Calculations on a (110) slab of BaCa2Sn in Cmcm (9.5 Å thick film) with SOGGA (remark: doubtful: it includes the strain energy of another functional's geometry) yield a surface energy of 0.7 J/m².
Calculations on a (001) slab of Pb4SSe2Te in C2/m (21.3 Å thick film) with r2SCAN yield a surface energy of 0.4 J/m².